{"formula": "one N atom replacing one O atom in a-InGaZnO₄ cooled at a rate of 3 K ps⁻¹", "case": "O site originally coordinated by Zn (1.98 Å) and three In (2.15, 2.17 and 2.19 Å)", "xc": "HSE06 (relaxed in HSE06)", "remark": "a learned potential made the glass; not checked against measurements, and a related check on crystals missed; one site in one model", "energy of the oxygen vacancy filling reaction with half a molecule of N₂ (defect charge 0 unfilled and -1 filled, Fermi level at the conduction band minimum, negative if favoured) [eV]": 0.29, "energy of the oxygen vacancy filling reaction with half a molecule of N₂ (defect charge +2 unfilled and -1 filled, Fermi level at the conduction band minimum, negative if favoured) [eV]": 0.80}
{"formula": "nitrogen incorporated in place of oxygen in an amorphous In-Zn-O network (In-to-Zn ratio of 2 to 1)", "case": "O site originally coordinated by Zn (2.09 Å) and three In (2.15, 2.17 and 2.21 Å)", "xc": "HSE06 (relaxed in HSE06)", "remark": "a learned potential made the glass; not checked against measurements, and a related check on crystals missed; one site in one model; the glass itself moved as HSE06 relaxed it", "energy of the oxygen vacancy filling reaction with half a molecule of N₂ (defect charge +2 unfilled and -1 filled, Fermi level at the conduction band minimum, negative if favoured) [eV]": 1.23}